Calculated properties

Crystal & Space group & System & Functional & Remark & Result \\
\hline
monoclinic Li$_{2}$GaBS$_{4}$ & Pc & - & hybrid DFT (HSE06) & - & calculated bandgap energy 4.38 eV \\
RhGe & Pnma & (011) surface & DFT (r2SCAN) & on (011), nearest to Rh & r2SCAN energy of CH$_{4}$ fragments coadsorbed on neighboring sites 1.02 eV \\
tetragonal Ca$_{2}$TiO$_{4}$ & I4/mmm & - & r2SCAN+rVV10 & - & ΔH$_{f}$ -3.42 eV/atom \\
hexagonal MnV$_{2}$Se$_{3}$ & P6$_{3}$/mmc & neutral vacancy on the manganese sublattice & DFT (r2SCAN) & - & change in net spin moment caused by a single vacancy 4.43 Bohr magnetons \\
perovskite HgTiO$_{3}$ & R$\bar{3}$c & - & G0W0 from r2SCAN (with r2SCAN's spin-orbit coupling added) & - & calculated minimum direct band gap (G0W0+SOC) 2.49 eV; calculated direct QP gap minus fundamental QP gap (G_0W_0, SOC included) 0.00 eV \\
triclinic RaSn$_{2}$O$_{5}$ & P$\bar{1}$ & (001)-oriented surface & HSE06, as a correction to r2SCAN & - & IP (HSE06, most stable facet) 4.48 eV; E$_{vac}$ − E$_{C}$ (HSE06) 0.84 eV \\
CsK2Cu3P2 & R-3m & - & DFT (r2SCAN) & - & bulk modulus K 28 GPa \\
tetragonal LiMg$_{6}$Ni & I4/mmm & (001)-oriented surface, treated as non-magnetic & DFT (r2SCAN) & - & specific surface energy 0.78 J/m^2 \\
orthorhombic Na$_{2}$TaW$_{5}$N$_{8}$ & Pmmn & - & DFT (r2SCAN) & - & net magnetic moment μ 0.00 μB/atom \\
monoclinic ScVC & C2/m & - & DFT (r2SCAN) & - & ρ 4.35 g/cm³; decomposition energy (negative if stable) 98 meV/atom; cohesive energy 5.92 eV/atom; density of states at the Fermi level 0.64 per eV per atom \\
tetragonal Be$_{2}$GeTe$_{4}$ & I$\bar{4}$ & - & r2SCAN+rVV10 & - & net magnetic moment μ 0.00 μB/atom \\
BeP2 & C2/c & - & DFT (r2SCAN) & - & elongation ratio of the Wulff shape 1; equilibrium morphology flatness 1.16; Wulff area fraction of the main facet family 46 %; average surface energy of the equilibrium crystal shape 0.96 J/m^2; ΔE$_{f}$ (5 nm particle) -0.269 eV/atom; sphericity (Wulff construction) 0.90 \\
hexagonal Mo$_{2}$GaN & P6$_{3}$/mmc & (20$\bar{2}$1)-oriented surface & DFT-PBEsol & perhaps lowered by a distortion & specific surface energy 1.58 J/m^2 \\
hexagonal Mo$_{2}$Tc$_{2}$C$_{3}$ & P6$_{3}$/mmc & (10$\bar{1}$3)-oriented surface & DFT (r2SCAN) & - & vacuum work function 4.43 eV \\
rhombohedral ZrAl$_{8}$C$_{7}$ & R$\bar{3}$m & - & hybrid DFT (HSE06) & - & ΔH$_{f}$ -0.28 eV/atom \\
In4AlN5 & I-4 & - & DFT (r2SCAN) & - & bulk modulus K 153 GPa \\
CaMgSnS4 & Pmc21 & (011) surface & r2SCAN+rVV10 & may be polar & specific surface energy 0.83 J/m^2 \\
tetragonal Mg$_{2}$SnTe$_{4}$ & I$\bar{4}$ & - & r2SCAN+rVV10 & - & bulk modulus K 28 GPa \\
weberite-type Gd$_{3}$NbO$_{7}$ & Cmcm & - & hybrid DFT (HSE06) & - & calculated smallest valence-to-conduction band separation at the same k-point 4.54 eV \\
monoclinic LiY$_{4}$AlSi$_{2}$ & C2/m & - & DFT (r2SCAN) & - & ΔH$_{f}$ -0.55 eV/atom \\
trigonal Zr$_{14}$Nb$_{3}$C$_{16}$O$_{2}$ & P$\bar{3}$m1 & - & DFT (r2SCAN) & - & net magnetic moment μ 0.00 μB/atom \\
NbV7S14 & P-3 & (12-32) surface & DFT (r2SCAN) & - & vacuum work function 5.34 eV \\
orthorhombic Zr$_{3}$(CN$_{2}$)N$_{3}$ & Pmmm & - & DFT (r2SCAN) & - & ρ 4.59 g/cm³; decomposition energy (negative if stable) 162 meV/atom; cohesive energy 6.68 eV/atom; density of states at the Fermi level 0.09 per eV per atom \\
trigonal MgCr$_{9}$Te$_{10}$ & P$\bar{3}$m1 & - & DFT (r2SCAN) & - & shear modulus G 20 GPa; elastic modulus 54 GPa \\
PbAl2O4 & Cm & - & DFT (r2SCAN) & - & ΔH$_{f}$ -2.67 eV/atom \\
orthorhombic HfSnO$_{4}$ & Pmma & (201)-oriented surface & DFT (r2SCAN) & - & specific surface energy 1.33 J/m^2 \\
trigonal HgCd$_{5}$Te$_{6}$ & P31m & - & r2SCAN+rVV10 & - & hydrogenic donor binding energy 8.3 meV; effective Bohr radius of a hydrogenic donor 75.9 Å; effective static dielectric constant seen by a point charge 11.4 \\
Mo$_{2}$AlC MAX phase & P6$_{3}$/mmc & (10$\bar{1}$0)-oriented surface & DFT (r2SCAN) & - & vacuum work function 4.24 eV \\
triclinic GdAg$_{14}$Cd$_{6}$InSn$_{6}$Te$_{14}$Se$_{14}$ & P1 & - & r2SCAN+rVV10 & - & volume per atom 30.5 A^3/atom \\
Be2SeS & P3m1 & (11-20) surface & DFT (r2SCAN) & - & ionization potential (IP) 6.25 eV \\
Zr4TcPd11 & I4/mmm & - & DFT (r2SCAN) & - & net magnetic moment μ 0.00 μB/atom \\
orthorhombic Sc$_{3}$Zr$_{6}$GaGe$_{7}$Te & Pmmn & - & r2SCAN+rVV10 & - & average surface energy of the equilibrium crystal shape 0.58 J/m^2; Wulff area fraction of the main facet family 71 %; equilibrium morphology flatness 4.79; elongation ratio of the Wulff shape 1.06; sphericity (Wulff construction) 0.61; ΔE$_{f}$ (5 nm particle) -0.796 eV/atom \\